DFT results

formula	space group	system	method	remark	result
[Zr(C₅H₇O₂)(OH)(H₂O)₄]²⁺ + C₅H₈O₂ ⇌ [Zr(C₅H₇O₂)₂(H₂O)₄]²⁺ + H₂O in water	-	ligand, in any protonation state: acetylacetonate	ωB97M-V/SMD//B3LYP-D4 with 12 explicit outer waters	not checked against measurements, and ωB97M-V/SMD's mean absolute error on binding constants is 2.5 log units	log10 of the equilibrium constant at 25 °C 7.1; standard Gibbs energy of reaction at 25 °C -40.3 kJ/mol
cubic C	#227	defect pair of interstitial carbon and a tin substitutional, in its lowest form at each charge	DD-r²SCAN	depends on the cell's size; the spin is unsure	relaxation volume (charge 0) 26.9 Å³; slope of the formation energy with tensile biaxial strain in the (001) plane (charge 0, minimum over orientations) -1606 meV/%; slope of the formation energy with tensile biaxial strain in the (001) plane (charge 0, maximum over orientations) -1010 meV/%; slope of the formation energy with tensile strain under uniaxial stress along [110] (charge 0, minimum over orientations) -869 meV/%; slope of the formation energy with tensile strain under uniaxial stress along [110] (charge 0, maximum over orientations) -469 meV/%
zinc-blende GaAs	#216	defect pair of a carbon-on-arsenic substitution and arsenic on the gallium site, charge +1, C3v symmetry	DFT (r2SCAN)	-	bond length C-As (at the defect, 64-site cell, one k-point) 2.023 Å; net spin moment 0 μB
gas-phase dissociative electron attachment e⁻ + MnEt(CO)4 → Mn(CO)4 + C2H5⁻	-	-	B2GP-PLYP-D3(BJ)//ωB97X-D3(BJ)	not checked against measurements; the double hybrid and the other functionals disagree; a ground state's spin is unsure; spin-contaminated	thermochemical threshold energy at 0 K 3.57 eV
a-GeS₂	-	reaction Ge-S + H2 → Ge-H + H-S of one molecule with one Ge-S bond, at one 2.26 Å bond picked as typical, with the attacked Ge bonded to 4 S, and the leaving S to 2 Ge at an angle of 82° to the bond, at the transition state	r²SCAN+rVV10	a learned potential made the glass	imaginary wavenumber with the rest of the glass held still 427 cm-1; distance from the attacked Ge to the leaving S 3.45 Å; distance from the attacked Ge to the molecule's attacking H 2.23 Å; distance from the molecule's attacking H to the transferred H 0.78 Å; distance from the leaving S to the transferred H 2.25 Å
a shorted capacitor of tetragonal (P4mm) PbTiO3 (001) between Cr(001) electrodes	-	17 cation planes thick, ending in PbO, bcc Cr strained to fit the film, abrupt single-domain model	r²SCAN+rVV10	this method missed its lab check; carriers spilled into the film in r2SCAN+rVV10, so barriers and fields reflect a pinned band edge, not the interface; electrons in the film probably pin an interface's barrier; includes any change in the interface's bonding	change in the electron barrier on polarization switching (pointing away from the electrode minus toward it) -0.17 eV
zinc-blende InP	#216	rhodium-on-indium substitution, net spin 0 μB at charge +2 and 1 μB at charge +1	DD-r²SCAN	-	transition level above valence band (+2/+1) 0.19 eV; transition level below conduction band (+2/+1) 1.29 eV
monoclinic HfO2	P21/c	interstitial Ag, charge +2, spin 1/2, about Ci symmetry, nucleus: Hf with 7 O at 2.04 to 2.22 Å, 2.99 Å from the atom with the most spin, mean of 2 alike	DD-PBE0 on HSE06 geometries	-	net spin on the atom (in its Voronoi cell) -0.006 electrons
tetragonal perovskite BaTiO₃	-	gold-on-barium substitution	hybrid DFT (HSE06)	the perfect host is probably unstable at 0 K; spin-orbit coupling matters here, and is left out; less sure for a partly filled d or f shell; the host's gap is unsure	transition level above valence band (+1/-1) 1.92 eV; transition level below conduction band (+1/-1) 1.43 eV
amorphous SiBCN with 8% H (modelled as Si28B24N54C8H10)	-	reaction B-C + HBr → B-Br + H-C of one molecule with one B-C bond, at one 1.61 Å bond picked for a low transition state and for a low product, with the attacked B bonded to 2 N and 1 C, and the leaving C to 4 B at angles of 109°, 111° and 118° to the bond	transition-state theory on r²SCAN+rVV10	not checked against measurements; the glass is a bond-switching model; no tunnelling or back reaction	log10 of the prefactor in s⁻¹ (including the zero-point term, 25 °C) 13.3; log10 of the prefactor in s⁻¹ (including the zero-point term, 400 °C) 12.9; log10 of the prefactor in s⁻¹ (including the zero-point term, 900 °C) 12.8
wurtzite GaN	#186	beryllium-on-gallium substitution, charge 0, spin 1/2, about C3v symmetry, nucleus: Ga with 4 N at 1.95 Å, 2.98 Å from the atom with the most spin	hybrid DFT (HSE06)	the isotropic part lacks core polarization	principal ⁶⁹Ga hyperfine value (smallest in size) -4.67 MHz; principal ⁶⁹Ga hyperfine value (middle in size) -5.67 MHz; principal ⁶⁹Ga hyperfine value (largest in size) -5.67 MHz
zinc-blende GaP	F-43m	Ti on Ga's site, charge -1, spin 1, about Td symmetry, nucleus: P with 4 Ga at 2.35 to 2.36 Å, 5.97 Å from the atom with the most spin, mean of 12 alike	PBEsol on HSE06 geometries	the isotropic part lacks core polarization; in a test radical the isotropic part was over 25% off the all-electron value	isotropic ³¹P hyperfine coupling a 4.42 MHz; axial ³¹P hyperfine coupling b (A∥ = a + 2b) 0.43 MHz
amorphous In-Ga-Zn-O (In:Ga:Zn = 1:4:1)	-	Ga atom (bonded to 4 O at 1.82 to 1.86 Å) (the 3rd highest in coupling of 3 such), defect-free, quenched sample 3	r²SCAN with semicore states	such values missed their lab check; a learned potential made the glass	quadrupole coupling C_Q of ⁷¹Ga -8.6 MHz
amorphous GaZnO_x (Ga/Zn = 2/1)	-	Zn atom (with a share of the trapped electrons; neighbours O at 1.98, 1.99 and 2.14 Å; nearest metal Ga at 2.44 Å; 3.31 Å from the defect) at interstitial H (charge -1; as a hydroxyl; nearest metals Ga at 2.4 Å, Zn at 2.7 Å, Ga at 2.7 Å, Ga at 3.0 Å and Zn at 3.1 Å)	DFT (r2SCAN)	a learned potential made the glass; metals trap two of the electrons	gain of s electrons in the atom's sphere (relative to the same atom without the defect) 0.07
H interstitial defect near the HfO₂–GaN(0001) interface	-	1.0 Å into the amorphous HfO2 from interface 1, the Ga face, (0001), of GaN against HfO2, bonded to 1 O at charge +1, bonded to 2 Hf at charge -1	HISS	one site in one model; shallow levels aren't counted	stable charge with the Fermi level at the VBM of GaN 1 e; stable charge with the Fermi level at the CBM of GaN -1 e
Ge(100)-(2×1) surface with one OH and one H per dimer (all OH on the same side of the dimer row)	-	etch step (*Ge)2(*GeH)Ge(OH) + HF(g) → (*Ge)2(*GeH)GeF + H2O(g) (HF replacing OH), at the Ge that starts bonded to O at 1.80, Ge at 2.44, Ge at 2.45 and Ge at 2.52 Å, whose 1.80 Å bond breaks, 1.28 nm² cell	r²SCAN+rVV10	-	change in the cell's outward dipole (at the transition state, from the surface before the step) -0.01 e Å; Hirshfeld charge of the reacting Ge atom (at the transition state) 0.20 e; Hirshfeld charge of the reacting O atom (at the transition state) -0.18 e; Hirshfeld charge of the reacting F atom (at the transition state) -0.30 e; Hirshfeld charge of the reacting H atom (at the transition state) 0.12 e; change in the cell's outward dipole (after the step, with any gaseous product gone, from the surface before the step) -0.19 e Å